DFT results

| Formula | System | Functional | Cr-O bond length of the newly formed bond in the product [Å] |
|---|---|---|---|
| α-cristobalite SiO$_{2}$(101) with 4.9 Q3 silanols (single Si-OH) per nm² | reaction O-CrO2Cl* + H2O → O-CrO2(OH)* + HCl (co-reactant's ligand exchange; following O-H* + CrO2Cl2 → O-CrO2Cl* + HCl; the grafted Cr is bonded to one O of the surface), 1.63 nm² surface cell | r²SCAN+rVV10 | 1.73 |